According to rev-vdW-DF2, HfSiTe (P-3m1) has a mass per unit volume of 8.07 g/cc, an energy relative to the most stable decomposition products of 163 meV/atom and a total DOS at the Fermi energy of 0.25 per eV per atom. In experiments on HfSiTe (P4/nmm), the density is 8.47 g/cm³ (calculated from lattice parameters).
At the r2SCAN meta-GGA level, Mg2S6Zr3 (C2/m) shows a mass per unit volume of 4.05 g/cc, a cohesive energy per atom of 5.16 eV/atom and a total DOS at the Fermi energy of 0.398 per eV per atom.
At the r2SCAN meta-GGA level, Bi2MgMn2 (P-3m1) shows a mass per unit volume of 7.05 g/cc, an energy relative to the most stable decomposition products of 84 meV/atom and a cohesive energy per atom of 2.59 eV/atom.
According to r2SCAN+rVV10, CsLiTeO3 (R3m) has a mass per unit volume of 4.12 g/cc, an energy relative to the most stable decomposition products of 58 meV/atom and a cohesive energy per atom of 3.92 eV/atom.
According to r2SCAN meta-GGA, B4Hf3ScSn2 (P3m1) has a mass per unit volume of 9.75 g/cc, a cohesive energy per atom of 6.24 eV/atom and a total DOS at the Fermi energy of 0.199 per eV per atom.
At the r2SCAN meta-GGA level, CaIn6Sn (Fm-3m) shows a mass per unit volume of 6.66 g/cc, a cohesive energy per atom of 2.63 eV/atom and a total DOS at the Fermi energy of 0.40 per eV per atom.
At the r2SCAN meta-GGA level, Sr3InAs3 (Pnma) shows a mass per unit volume of 4.80 g/cc, an energy relative to the most stable decomposition products of -29 meV/atom and a cohesive energy per atom of 3.55 eV/atom.
At the DFT (PBE) level, E-phase NiSiTi shows a mass per unit volume of 5.64 g/cc, an energy relative to the most stable decomposition products of -83 meV/atom, a cohesive energy per atom of 5.72 eV/atom and a total DOS at the Fermi energy of 0.15 per eV per atom.
At the r2SCAN meta-GGA level, Ag2BiPb3 (Fmm2) shows a mass per unit volume of 10.98 g/cc, an energy relative to the most stable decomposition products of 37 meV/atom, a cohesive energy per atom of 2.71 eV/atom and a total DOS at the Fermi energy of 0.43 per eV per atom.
At the r2SCAN+rVV10 level, Al3CoTe (P4/nmm) shows a mass per unit volume of 4.56 g/cc, an energy relative to the most stable decomposition products of 132 meV/atom, a cohesive energy per atom of 4.06 eV/atom and a total DOS at the Fermi energy of 0.38 per eV per atom.
At the r2SCAN meta-GGA level, Re3Zr4 (P6/mmm) shows a mass per unit volume of 11.44 g/cc, a cohesive energy per atom of 6.78 eV/atom and a total DOS at the Fermi energy of 0.74 per eV per atom.
At the r2SCAN meta-GGA level, RhH (rhodium monohydride) (Fm-3m) (NM calculation) shows a mass per unit volume of 10.72 g/cc, a cohesive energy per atom of 3.82 eV/atom and a total DOS at the Fermi energy of 1.23 per eV per atom.
According to r2SCAN meta-GGA, ZrNi2Be3 (P6/mmm) has a mass per unit volume of 5.83 g/cc, an energy relative to the most stable decomposition products of -32 meV/atom, a cohesive energy per atom of 4.85 eV/atom and a total DOS at the Fermi energy of 0.55 per eV per atom.
At the r2SCAN meta-GGA level, NiZr2N2 (I4/mmm) shows a mass per unit volume of 7.41 g/cc, a cohesive energy per atom of 6.68 eV/atom and a total DOS at the Fermi energy of 0.40 per eV per atom.
According to r2SCAN+rVV10, BeBP3O10 (P21) has a mass per unit volume of 2.14 g/cc and a cohesive energy per atom of 5.75 eV/atom.
At the r2SCAN meta-GGA level, AuCs3Sn4 (Pmmn) shows a mass per unit volume of 5.06 g/cc, an energy relative to the most stable decomposition products of -44 meV/atom and a cohesive energy per atom of 2.74 eV/atom.
According to DFT (PBE), Cd4ScZr3 (Im-3m) has a mass per unit volume of 7.28 g/cc, an energy relative to the most stable decomposition products of 57 meV/atom, a cohesive energy per atom of 3.33 eV/atom and a total DOS at the Fermi energy of 0.93 per eV per atom.
At the DFT (PBEsol) level, H4InO4Rb (C2) shows a mass per unit volume of 4.02 g/cc.
According to r2SCAN meta-GGA, AsCa2Ni (Cmcm) has a mass per unit volume of 4.22 g/cc, an energy relative to the most stable decomposition products of 233 meV/atom, a cohesive energy per atom of 3.60 eV/atom and a total DOS at the Fermi energy of 0.29 per eV per atom.
According to r2SCAN+rVV10, NaTlRe2O8 (R-3) has a mass per unit volume of 6.32 g/cc and a cohesive energy per atom of 5.31 eV/atom.
At the r2SCAN meta-GGA level, BrInPb2Se2 (Imm2) shows a mass per unit volume of 6.75 g/cc, an energy relative to the most stable decomposition products of 74 meV/atom, a cohesive energy per atom of 3.05 eV/atom and a total DOS at the Fermi energy of 0.01 per eV per atom.
According to rev-vdW-DF2, Bi2Se3 (bismuth selenide) (Imm2) has a mass per unit volume of 7.13 g/cc. Measurements on Bi2Se3 (tetradymite, R-3m) find a density of 7.51 g/cm³.
According to r2SCAN meta-GGA, tetragonal perovskite strontium zirconate has a mass per unit volume of 5.41 g/cc, an energy relative to the most stable decomposition products of 10 meV/atom and a cohesive energy per atom of 6.78 eV/atom. As measured, SrZrO3 (I4/mcm) has a density of 5.3 g/cm³ (tetragonal perovskite, 1173 K, theoretical density).
At the r2SCAN meta-GGA level, Na2BiSbS4 (Ccc2) shows a mass per unit volume of 4.40 g/cc, an energy relative to the most stable decomposition products of 7 meV/atom and a cohesive energy per atom of 3.19 eV/atom.
At the r2SCAN meta-GGA level, GeNa2S3 (Cmc21) shows a mass per unit volume of 2.38 g/cc, an energy relative to the most stable decomposition products of 24 meV/atom and a cohesive energy per atom of 3.46 eV/atom. Experimentally, GeNa2S3 (monoclinic, P21/c) has a density of 2.6 g/cm³ (calculated from lattice parameters, X-ray).
According to r2SCAN meta-GGA, Al3NO3 (R-3m) has a mass per unit volume of 3.74 g/cc, an energy relative to the most stable decomposition products of 57 meV/atom and a cohesive energy per atom of 6.21 eV/atom. In the lab, Al3NO3 (cubic, Fd-3m) shows a density of 3.78 g/cm³ (calculated from lattice parameter).
According to r2SCAN meta-GGA, BiMgNaO4 (Imma) has a mass per unit volume of 5.66 g/cc, an energy relative to the most stable decomposition products of 33 meV/atom and a cohesive energy per atom of 4.08 eV/atom.
At the r2SCAN+rVV10 level, LuBr (R-3m) shows a mass per unit volume of 7.49 g/cc, an energy relative to the most stable decomposition products of 27 meV/atom, a cohesive energy per atom of 4.38 eV/atom and a total DOS at the Fermi energy of 0.43 per eV per atom.
According to r2SCAN meta-GGA, Cd2K (Imma) has a mass per unit volume of 4.69 g/cc, an energy relative to the most stable decomposition products of 15 meV/atom, a cohesive energy per atom of 1.08 eV/atom and a total DOS at the Fermi energy of 0.59 per eV per atom.
At the r2SCAN meta-GGA level, Mo5Nb (P-3m1) shows a mass per unit volume of 9.93 g/cc, an energy relative to the most stable decomposition products of 2 meV/atom, a cohesive energy per atom of 5.82 eV/atom and a total DOS at the Fermi energy of 0.50 per eV per atom.
According to rev-vdW-DF2, Bi2BrISr2 (P4/nmm) has a mass per unit volume of 6.60 g/cc, an energy relative to the most stable decomposition products of 7 meV/atom and a total DOS at the Fermi energy of 0.17 per eV per atom.
At the r2SCAN meta-GGA level, TiRuB (P-62m) shows a mass per unit volume of 7.71 g/cc, a cohesive energy per atom of 6.55 eV/atom and a total DOS at the Fermi energy of 0.29 per eV per atom.